First-principles data

harmonic transition-state theory on rev-vdW-DF2 run on the reaction cyclo[CCH(O)CH2CH2CCHCH2CH]* → CCHCH2CHCCH2CH2CHO* on Ru(0001) (remark: this method missed its lab check on barriers) finished: log10 of the forward rate constant in s⁻¹ (200 °C) = 8.6, log10 of the forward rate constant in s⁻¹ (300 °C) = 9.5, log10 of the forward rate constant in s⁻¹ (400 °C) = 10.1, log10 of the backward rate constant in s⁻¹ (300 °C) = 2.9
harmonic transition-state theory on r²SCAN+rVV10//rev-vdW-DF2 run on reaction MoO2(acac)2* + H* → MoO2(acac)* + Hacac* on Mo(110) precovered with 9.1 H per nm², 1.75 nm² cell, Hacac: acetylacetone (enol), acac: acetylacetonate (remark: the same calculation in rev-vdW-DF2 missed its lab check on clean surfaces' barriers; the barrier may be too high, as the path starts above the reactants' lowest state; the barrier may be too low, as DFT didn't follow the whole path; a lower path may have been missed; DFT didn't follow the whole path; may be too fast, as any rise to the separated fragments isn't counted) finished: log10 of the forward rate constant in s⁻¹ (200 °C, per site at unit coverages) = -12.4, log10 of the forward rate constant in s⁻¹ (300 °C, per site at unit coverages) = -8.1, log10 of the forward rate constant in s⁻¹ (400 °C, per site at unit coverages) = -5.1